First-principles data

## tetragonal Hf-V-Pb compound Hf2VPb (P4/mmm, #123)
PBEsol results
remark: doubtful: two programs disagree under PBEsol
RI at 589 nm: 3.790
k at 589 nm: 2.577